Calculated properties

Formula, System, Method, Remark, Result
"Ge(111)-2×2 adatom surface, otherwise clean", "reaction H* + H* → H2(g) (recombinative desorption) at an adatom and the nearest rest atom (Ge-H and Sn-H), 1.66 nm² supercell", rev-vdW-DF2//r2SCAN+rVV10, r2SCAN+rVV10 missed its lab check on barriers, E_act 0.91 eV; ΔE‡_rev (adsorbed products) 1.15 eV
"Ge(100)-(2×1), with one OH and one H on each dimer, and every OH on the same side of the row", "reaction O-H* + SiCl4 → O-SiCl3* + HCl (first ligand exchange), 1.28 nm² cell", ωB97M-V//r2SCAN+rVV10, r2SCAN+rVV10 missed its lab check on barriers, activation energy with respect to the adsorbed reactant 0.32 eV; apparent barrier referenced to separated reactants -0.27 eV; ΔE‡_rev (adsorbed products) 0.81 eV; overall energy barrier including desorption (largest rise from any state to a later one) 0.37 eV
β-Si3N4(0001) with 6.0 OH and 6.0 NH per nm², "etch step (*N)2(*NH)Si(OH) + HF(g) + NH3(g) → (*N)2SiF(OH)···*NH2 + NH3(g) (HF adding across the Si-N back bond (to *NH), with NH3 as the proton's relay), 1.50 nm² cell", r2SCAN+rVV10, "this method missed its lab check on barriers; a higher saddle may lie on the way; a lower path may exist; a proton is already shared or passed in the adsorbed state; the saddle covers only a later part of the step; the surface is metastable, as it has a lower form", "reaction barrier measured from the adsorbed initial state 1.60 eV; overall energy barrier (largest increase from any state to a subsequent one, including desorption) 1.90 eV"
otherwise adsorbate-free GaP(110), "reaction CH3* + H* → CH4(g) (recombinative desorption) at two top atoms that face each other across a trough (Ga-CH3 and P-H), cell area 1.25 nm²", rev-vdW-DF2//r2SCAN+rVV10, r2SCAN+rVV10 missed its lab check on barriers, barrier height ΔE‡ 1.23 eV; ΔE‡_rev (adsorbed products → TS) 1.70 eV
"GaSb (110) surface, otherwise clean", "reaction PH3(g) + Cl* → PH2* + HCl(g) (exchange with a surface group; the molecule's H atom bonds to the surface group's Cl atom, and the rest of the molecule stays on the surface) at a surface Ga atom, next to an H-covered Sb atom, in-plane cell area 1.58 nm²", ωB97M-V//r2SCAN+rVV10, not checked against measurements; the saddle may be that of another motion, activation energy with respect to the adsorbed reactant 1.18 eV; apparent barrier referenced to separated reactants 0.20 eV; ΔE‡_rev (adsorbed products) -0.06 eV; overall energy barrier including desorption (largest rise from any state to a later one) 1.73 eV
"Si(100)-(2×1), with one H on each dimer atom", "etch step (*Si)2(*SiH)Si• + NF3(g) → (*Si)2(*SiH)SiF + NF2(g) (the dangling bond taking F from NF3), 1.18 nm² cell", HSE06-D3(BJ)//r2SCAN+rVV10, this method missed its lab check on barriers; semilocal DFT tends to lower or remove radicals' barriers, "reaction barrier measured from the adsorbed initial state 0.26 eV; ΔE‡ measured from the separated reactants 0.15 eV; ΔE‡_rev (adsorbed products → TS) 3.45 eV; overall energy barrier (largest increase from any state to a subsequent one, including desorption) 0.26 eV"
"bare Si0.5Ge0.5(100), with buckled dimers (p(2×2))", "etch step (*Ge)(*GeF)(*Si)SiF → the surface without it + SiF2(g) (SiF2 leaving, with its neighbour's F; once the site has reacted with 1 F2), 1.22 nm² cell", HSE06-D3(BJ)//r2SCAN+rVV10, r2SCAN+rVV10 missed its lab check on barriers; for the first to leave a perfect terrace; it's only for a move to another site; one random arrangement of the alloy; the saddle may be that of another motion, "forward barrier height ΔE‡ 2.87 eV; activation energy Ea of the reverse reaction from an intermediate 1.09 eV; overall energy barrier (largest increase from any state to a subsequent one, including desorption) 3.39 eV"
otherwise clean GaAs(111)A-2×2, "reaction AsH2C(CH3)3(g) + CH3* → AsHC(CH3)3* + CH4(g) (exchange with a surface group; the molecule's H atom bonds to the surface group's C atom, and the rest of the molecule stays on the surface) at a surface Ga atom, a neighbouring As bears H, 1.66 nm² cell", rev-vdW-DF2//r2SCAN+rVV10, not checked against measurements, activation energy with respect to the adsorbed reactant 1.08 eV; apparent barrier referenced to separated reactants 0.34 eV; ΔE‡_rev (adsorbed products) 1.50 eV
α-cristobalite SiO2(101) with 4.9 single silanols per nm², "reaction O-WCl4* + H2O + H2O → O-WCl3(OH)* + HCl + H2O (co-reactant's ligand exchange; following O-H* + WCl5 → O-WCl4* + HCl; the grafted W is bonded to one O and one OH of the surface), 1.63 nm² cell", r2SCAN+rVV10, this method missed its lab check on barriers; a higher saddle may lie on the way; a lower path may exist; the saddle may be that of another motion, activation energy with respect to the adsorbed reactant 1.36 eV; apparent barrier referenced to separated reactants -0.77 eV; ΔE‡_rev (referenced to an intermediate) 0.93 eV; overall energy barrier including desorption (largest rise from any state to a later one) 2.27 eV
"WC(0001), W-terminated, no adsorbates", "etch step CH3Cl(g) → CH3 (on 3 W) + Cl (on 3 W) (CH3Cl breaking its C-Cl bond), 0.88 nm² supercell", RPBE//r2SCAN+rVV10, not checked against measurements, reaction barrier with respect to the adsorbed reactant 0.34 eV; energy of the TS referenced to the separated reactants 0.29 eV; activation energy of the reverse reaction 2.86 eV
bare bixbyite In2O3(111), "ligand transfer O* + POCl3 → O-POCl2* + Cl*, which hands Cl to a top In atom (originally bonded to 5 O), 1.78 nm² cell", rev-vdW-DF2//r2SCAN+rVV10, not checked against measurements; the ligand ends on another atom, ETS − EIS 0.34 eV; energy of the TS referenced to the separated reactants -0.52 eV; activation energy of the reverse reaction 2.05 eV; overall activation barrier (maximum energy increase from any state to a subsequent one) 0.34 eV
hydroxyl-covered β-Ga₂O₃(010) surface bearing 5.8 terminal and 5.8 bridging OH groups nm⁻², "reaction O-H* + Ga(tBu)3 → O-Ga(tBu)2* + isobutane (first ligand exchange), 1.37 nm² supercell", r2SCAN+rVV10, this method missed its lab check on barriers; a lower path may exist, activation energy with respect to the adsorbed reactant 0.98 eV; apparent barrier referenced to separated reactants -0.22 eV; ΔE‡_rev (adsorbed products) 2.35 eV; overall energy barrier including desorption (largest rise from any state to a later one) 0.98 eV
clean AlAs(001) with the β form of the centred (4×4) reconstruction, "reaction HCl(g) → Cl* + H* (dissociative adsorption) at the two atoms of one dimer (bare As and bare As), central dimer of the block, 1.28 nm² supercell", HSE06-D3(BJ)//r2SCAN+rVV10, r2SCAN+rVV10 missed its lab check on barriers, ΔE‡ relative to the adsorbed reactants 0.97 eV; E(TS) − E(separated reactants) 0.73 eV; activation barrier for the reverse reaction 0.20 eV; overall Ea (max. rise from any state to a later state) 0.97 eV
"hydroxylated hexagonal La2O3(0001), with 10.0 OH per nm²", "reaction OH* + tBuOH → OtBu* + H2O (surface group's replacement), 1.20 nm² cell", rev-vdW-DF2//r2SCAN+rVV10, not checked against measurements; no saddle was found; the barrier may be largely the molecule's release from another site; the product isn't quite the equation's, activation energy with respect to the adsorbed reactant 1.12 eV
clean MgO(100) surface, "etch step CCl4(g) → CCl3 (on 2 Mg) + Cl (on 2 Mg), where the CCl3 is held only through its Cl, with no bond from its C to the surface (CCl4 breaking its C-Cl bond), cell area 1.41 nm²", rev-vdW-DF2//r2SCAN+rVV10, not checked against measurements; the saddle may be that of another motion, "reaction barrier measured from the adsorbed initial state 1.59 eV; ΔE‡ measured from the separated reactants 1.15 eV; overall reaction barrier, taken as the greatest climb from any state to one after it 1.59 eV"
"InN (101̄0) surface, otherwise clean", "reaction C2H5* + H* → C2H6(g) (recombinative desorption) at two top atoms that face each other across a trough (In-C2H5 and N-H), 1.61 nm² supercell", rev-vdW-DF2//r2SCAN+rVV10, r2SCAN+rVV10 missed its lab check on barriers, Ea from the start of the path 1.54 eV; ΔE‡_rev (adsorbed products) 0.73 eV
glassy Hf₂Si₂O₅N₂, "reaction Si-N + H2 → Si-H + H-N of one molecule with one Si-N bond, at one 1.68 Å bond picked for a low transition state, with the attacked Si bonded to 2 O and 2 N, and the leaving N to 2 Si and 1 Hf at angles of 121° and 128° to the bond", rev-vdW-DF2 on r2SCAN+rVV10 geometries, "barely checked against measurements; a learned potential made the glass; other bonds change too; probably about 0.2 eV too low, to judge by coupled cluster on molecules; the search is unsure in glasses with a metal; includes the molecule's move from another atom, where it may react more easily; the attacked bond doesn't fully break", ETS − E(lowest state of the molecule beside the bond) 1.18 eV
OSG network (SiCOH) of composition Si₃₀C₁₀O₅₅H₃₀ with a third as many CH3 groups as silicon atoms, "reaction Si-CH3 + HBr → Si-Br + CH4 of one molecule with one Si-CH3 bond, at the bond site of the lowest-energy saddle point identified", rev-vdW-DF2 on r2SCAN+rVV10 geometries, "barely checked against measurements; the glass is a bond-switching model; probably about 0.2 eV too low, to judge by coupled cluster on molecules", ETS − E(lowest state of the molecule beside the bond) 1.67 eV
"amorphous Si2N2O with 1.7 NH2, 3.4 OH and 3.4 NH per nm²", "etch step (*NH)(*O)SiF2 + HF(g) + NH3(g) → (*NH)SiF3 + *OH + NH3(g) (HF breaking the Si-O back bond, with NH3 as the proton's relay; once the site has reacted with 1 HF), at the Si that starts bonded to F at 1.58, F at 1.60, O at 1.62 and N at 1.68 Å, whose 1.62 Å bond breaks, 1.18 nm² cell", r2SCAN+rVV10, "this method missed its lab check on barriers; a higher saddle may lie on the way; a proton is already shared or passed in the adsorbed state; its edge-sharing tetrahedra may be unusually reactive; one patch of a glass that a learned potential made; one site of one small amorphous model; the surface is metastable, as it has a lower form", reaction barrier measured from the adsorbed initial state 1.63 eV
TiN(111) surface with every next-layer N site taken by O and H bound to one O in three, "reaction O-H* + InMe3 → O-InMe2* + CH4 (first ligand exchange), 0.93 nm² supercell", r2SCAN+rVV10, this method missed its lab check on barriers, activation energy with respect to the adsorbed reactant 0.30 eV; apparent barrier referenced to separated reactants -0.97 eV; ΔE‡_rev (adsorbed products) 1.29 eV
"hydroxylated wurtzite ZnO(0001), with 5.6 bridging OH per nm²", "reaction O-H* + SiH(NMe2)3 → O-SiH(NMe2)2* + HNMe2 (first ligand exchange), 1.08 nm² cell", HSE06-D3(BJ)//r2SCAN+rVV10, r2SCAN+rVV10 missed its lab check on barriers; a higher saddle may lie on the way; a more strongly bound state lies off this path; the polar slab has an unscreened field, activation energy with respect to the adsorbed reactant 0.76 eV
"hydroxylated α-Al2O3(0001), with 15.3 bridging OH per nm²", "reaction O-H* + O-Al(iBu)2* → (O)2Al(iBu)* + isobutane (later ligand exchange; following O-H* + Al(iBu)3 → O-Al(iBu)2* + isobutane; the grafted Al is bonded to one O and one OH of the surface), 1.37 nm² cell", HSE06-D3(BJ)//r2SCAN+rVV10, r2SCAN+rVV10 missed its lab check on barriers, barrier height ΔE‡ 0.86 eV; ΔE‡_rev (adsorbed products → TS) 0.90 eV
glassy Na₂Si₂O₅, "reaction Na-O + H2 → Na-H + H-O of one molecule with one Na-O bond, at one 2.41 Å bond picked for a low transition state, with the attacked Na bonded to 4 O, and the leaving O to 1 Si and 4 Na at angles of 76°, 89°, 112° and 137° to the bond", r2SCAN on r2SCAN+rVV10 geometries, "barely checked against measurements; a learned potential made the glass; other bonds change too; probably about 0.2 eV too low, to judge by coupled cluster on molecules; the search is unsure in glasses with a metal; includes the molecule's move from another atom, where it may react more easily", ETS − E(lowest state of the molecule beside the bond) 1.33 eV
bare InP(110), "reaction WF6 → WF5* + F* (dissociative adsorption), 1.47 nm² cell", RPBE//r2SCAN+rVV10, r2SCAN+rVV10 missed its lab check on barriers, activation energy with respect to the adsorbed reactant 0.71 eV; apparent barrier referenced to separated reactants 1.10 eV; activation energy of the reverse reaction 0.61 eV; effective energy barrier (largest climb from any state to any later state on the path) 1.10 eV